DFT results

hybrid DFT (HSE06) run on ordered Ga0.25Sc0.25In0.5N (Cm, monoclinic), +1% isotropic strain within the (100) plane finished: longest distance from N to its first shell of neighbours = 2.411 Å, strain normal to the (100) plane = -0.480 %
DFT (r2SCAN) run on wurtzite-derived Mg2PN3 finished: longest distance from N to its first shell of neighbours = 1.689 Å
DFT (r2SCAN) run on GaAlN2 (Pmc21), -2% biaxial strain in the (001) plane finished: longest distance from N to its first shell of neighbours = 1.956 Å, strain normal to the (001) plane = 0.995 %
DFT (PBEsol) run on InGa2N3 (Imm2), at 2.5 GPa finished: longest distance from N to its first shell of neighbours = 2.143 Å, change in volume = -1.415 %
DFT (r2SCAN) run on Sc2HfN (Immm) finished: longest distance from N to its first shell of neighbours = 2.244 Å
DFT (r2SCAN) run on AlB2N3 (P3m1, trigonal), uniaxial strain ∥ [11-20]: +1% (remark: doubtful: a label or description may not fit the structure that was computed) finished: longest distance from N to its first shell of neighbours = 1.690 Å
DFT (r2SCAN) run on GaAl2N3 (Imm2, orthorhombic), +2% isotropic strain within the (001) plane finished: longest distance from N to its first shell of neighbours = 1.974 Å, strain normal to the (001) plane = -2.211 %
DFT (r2SCAN) run on MnFe2ZnN (P4/mmm, tetragonal), +2% isotropic strain within the (110) plane (remark: doubtful: two programs disagree under PBEsol) finished: longest distance from N to its first shell of neighbours = 2.049 Å
r2SCAN+rVV10 run on AlBN2 (Cm, monoclinic), +0.75% isotropic strain within the (001) plane finished: longest distance from N to its first shell of neighbours = 1.517 Å, strain normal to the (001) plane = -0.216 %
DFT (PBEsol) run on Sc2AlN3 (Immm), at 5 GPa finished: longest distance from N to its first shell of neighbours = 2.219 Å, change in volume = -2.131 %
DFT (r2SCAN) run on ordered Sc0.75In0.25N (Cmmm, orthorhombic) finished: longest distance from N to its first shell of neighbours = 2.339 Å
DFT (r2SCAN) run on Ga2NSb (Pmc2_1, orthorhombic), at p = 2 GPa finished: longest distance from N to its first shell of neighbours = 2.068 Å, change in volume = -2.122 %
DFT (r2SCAN) run on orthorhombic magnesium silicon nitride (Pna2_1, orthorhombic), uniaxial strain ∥ [100]: +1.2% finished: longest distance from N to its first shell of neighbours = 1.766 Å, mean transverse strain = -0.305 %
DFT (r2SCAN) run on Al2B3N5 (Imm2, orthorhombic), at p = 3 GPa finished: longest distance from N to its first shell of neighbours = 1.659 Å, change in volume = -0.999 %
rVV10 run on nitrogen (N) (C2/c, monoclinic), at p = 8 GPa finished: longest distance from N to its first shell of neighbours = 1.102 Å, change in volume = -36.45 %
DFT (r2SCAN) run on ordered Sc0.4In0.2Al0.4N (C2/m, monoclinic), +1% isotropic strain within the (001) plane finished: longest distance from N to its first shell of neighbours = 2.363 Å, strain normal to the (001) plane = -0.635 %
DFT (r2SCAN) run on In2Ga2N3As (Pmm2, orthorhombic), +1.2% isotropic strain within the (010) plane finished: longest distance from N to its first shell of neighbours = 2.191 Å, strain normal to the (010) plane = -0.847 %
HSE06+D3 run on CBrN (Pmmn, orthorhombic) finished: longest distance from N to its first shell of neighbours = 1.157 Å
r2SCAN+D3(BJ) run on AgNCO (Cmcm, orthorhombic) finished: longest distance from N to its first shell of neighbours = 1.230 Å
DFT (PBEsol) run on Ga2Al4N3As3 (Cm, monoclinic), uniaxial strain ∥ [100]: -0.8% finished: longest distance from N to its first shell of neighbours = 2.150 Å, mean transverse strain = 0.249 %
DFT (r2SCAN) run on YMoN3 (Ama2, orthorhombic), +1.5% isotropic strain within the (010) plane finished: longest distance from N to its first shell of neighbours = 2.123 Å, strain normal to the (010) plane = -1.404 %
DFT (r2SCAN) run on γ-triphosphorus pentanitride, at p = 8 GPa finished: longest distance from N to its first shell of neighbours = 1.729 Å, change in volume = -5.433 %
r2SCAN+D3(BJ) run on alpha-NSe, at p = 2 GPa finished: longest distance from N to its first shell of neighbours = 1.791 Å, change in volume = -9.556 %
hybrid DFT (HSE06) run on iridium pernitride (IrN2) (P2_1/c, monoclinic), uniaxial strain ∥ [100]: -1.5% finished: longest distance from N to its first shell of neighbours = 1.412 Å, mean transverse strain = 0.262 %